DFT results

the chalcopyrite ZnSnSb2 (110) surface (4.4 Å thick film) was studied in revPBE+D3(BJ), where its ionisation energy equals 4.69 eV.